Calculated properties

Compound; Space group; System; Method; Result
Ta₄Mn intermetallic; I4/m; (100) surface plane, d_slab = 10.8 Å; DFT-r2SCAN; "mean NN distance 2.627 Å; height difference between the highest and lowest nuclei in the film 9.988 Å; smallest interatomic separation 2.513 Å"
NiCu₃Al intermetallic; R3m; (11-20) surface plane, d_slab = 7.8 Å; DFT-PBEsol; "mean NN distance 2.429 Å; height difference between the highest and lowest nuclei in the film 7.193 Å; smallest interatomic separation 2.305 Å"
hafnium titanium vanadium selenide (HfTiVSe₆); Cm; 2D form, 2 monolayers; r²SCAN+D3(BJ); "mean NN distance 2.550 Å; geometric thickness (center to center of the outermost atoms) 9.370 Å; average spacing between neighboring layers 6.156 Å"
LiCaBi; Pnma; (100) surface, 7.7 Å film; DFT-HSE06; "mean NN distance 2.862 Å; height difference between the highest and lowest nuclei in the film 9.490 Å; smallest interatomic separation 2.679 Å"
PtSiS; -; (100)-oriented film, ≈9 Å thick, S → O substitution at the outermost S sites; DFT-PBEsol; "mean NN distance 2.088 Å; geometric thickness (center to center of the outermost atoms) 6.973 Å; nearest-neighbour distance from a substitution site to the rest of the slab 1.655 Å"
TaW2Mo4; I4mm; (110) surface, 4.5 Å film; DFT-r2SCAN; "mean NN distance 2.558 Å; height difference between the highest and lowest nuclei in the film 2.172 Å; smallest interatomic separation 2.531 Å"
GaAlGe; -; (110) film, about 11 Å thick (on the ordered crystal's own axes), with In for the outermost Al; DFT-PBEsol; "mean NN distance 2.670 Å; geometric thickness (center to center of the outermost atoms) 9.640 Å; nearest-neighbour distance from a substitution site to the rest of the slab 2.809 Å"
Y₄SeS₂; R-3m; (10-11) surface plane, d_slab = 13.3 Å; DFT-r2SCAN; "mean NN distance 2.707 Å; height difference between the highest and lowest nuclei in the film 12.86 Å; smallest interatomic separation 2.613 Å"
titanium molybdenum carbide (TiMoC); -; (11-20)-oriented film, ≈8 Å thick, Ti → Zr substitution at the outermost Ti sites; DFT-PBEsol; "mean NN distance 2.056 Å; geometric thickness (center to center of the outermost atoms) 6.550 Å; nearest-neighbour distance from a substitution site to the rest of the slab 2.149 Å"
Zr3ZnN; Cmcm; (110) surface, 12.7 Å film; DFT-r2SCAN; "mean NN distance 2.325 Å; height difference between the highest and lowest nuclei in the film 11.66 Å; smallest interatomic separation 2.063 Å"
lithium ruthenium bromide (Li₂RuBr₆); P-31m; 2D form, 2 monolayers; r²SCAN+D3(BJ); "mean NN distance 2.533 Å; geometric thickness (center to center of the outermost atoms) 9.045 Å; average spacing between neighboring layers 6.146 Å"
AgZn2BO4; I-42m; (100) surface, 7.1 Å film; DFT-r2SCAN; "mean NN distance 1.700 Å; height difference between the highest and lowest nuclei in the film 6.429 Å; smallest interatomic separation 1.426 Å"
Zr4TiZn5; P4/mmm; (110) surface, 6.9 Å film; DFT-r2SCAN; "mean NN distance 2.787 Å; height difference between the highest and lowest nuclei in the film 4.789 Å; smallest interatomic separation 2.608 Å"
MnAuAg; I4mm; (100) surface, 8.3 Å film; DFT-PBEsol; "mean NN distance 2.692 Å; height difference between the highest and lowest nuclei in the film 6.766 Å; smallest interatomic separation 2.650 Å"
Ta₇Ir₆ intermetallic; R-3m; (10-11) surface plane, d_slab = 4.5 Å; DFT-r2SCAN; "mean NN distance 2.576 Å; height difference between the highest and lowest nuclei in the film 3.674 Å; smallest interatomic separation 2.530 Å"
HfAuAl intermetallic; P-62m; (10-10) surface plane, d_slab = 17.5 Å; DFT-r2SCAN; "mean NN distance 2.665 Å; height difference between the highest and lowest nuclei in the film 16.12 Å; smallest interatomic separation 2.579 Å"